DFT results

monoclinic (P21/c) Hf0.5Zr0.5O2 with Pr on 18.8% of the cation sites and compensating vacancies on 4.69% of the O sites, stress-free, one quasi-random Hf13Zr13Pr6O61 cell; r²SCAN+rVV10 (remark: the monoclinic phase is strongly distorted); effective coordination number (ECN) of O 3.2; average first-shell bond length of O 2.149 Å
scandium and molybdenum co-doped HfO2, monoclinic P21/c polymorph, 6.25% and 3.12% of cation sites respectively, zero pressure, one Hf29Sc2MoO64 SQS; r²SCAN+rVV10; effective coordination number (ECN) of O 3.4; average first-shell bond length of O 2.118 Å
Sr-substituted polar orthorhombic Hf0.5Zr0.5O2 with Sr on 3.12% of cation sites and 1.56% of the O sites vacant to compensate it, Zr16Hf15SrO63 SQS supercell, one configuration, matched to the polar phase's (001) plane at -2% biaxial strain, own lowest-energy orientation; r²SCAN+rVV10; effective coordination number (ECN) of O 3.3; average first-shell bond length of O 2.134 Å
Sn-doped polar orthorhombic Hf0.5Zr0.5O2 (Pca2₁) with Sn on 6.25% of cation sites, (111) film, -2% epitaxial strain, one Hf15Zr15Sn2O64 SQS supercell; r²SCAN+rVV10; effective coordination number (ECN) of O 3.4; average first-shell bond length of O 2.122 Å